Computed values

Task: estimate the r2SCAN+rVV10 result for the (111) surface of SiPF7 in P213 (another cut).
Answer: specific surface energy 0.12 J m-2